DFT results

Formula & Symmetry & Case & Functional & Remark & Result \\
\hline
4H-SiC & P63mc & interstitial Ir, 4H polytype, charge 0, spin 1/2, about C1 symmetry & DD-PBE0 on HSE06 geometries & - & total spin-up minus spin-down population of the C atoms 0.55 electrons; total spin-up minus spin-down population of the Ir atoms 0.24 electrons; total spin-up minus spin-down population of the Si atoms 0.20 electrons \\
C & No. 227 & substitutional Na dopant, charge state 0, total spin 3/2, approximate point group Td (-43m) & HSE06 hybrid DFT & - & total spin-up minus spin-down population of the C atoms 2.85 electrons; total spin-up minus spin-down population of the Na atoms 0.15 electrons \\
monoclinic HfO2 & P21/c & C on O's site next to Mg on Hf's site, charge 0, spin 1, on the O site with 3 Hf at a mean 2.08 Å, about C1 symmetry & r²SCAN on HSE06 geometries & the ground state is unsure & total spin-up minus spin-down population of the C atoms 1.23 electrons; total spin-up minus spin-down population of the Hf atoms 0.23 electrons; total spin-up minus spin-down population of the Mg atoms 0.02 electrons; total spin-up minus spin-down population of the O atoms 0.53 electrons \\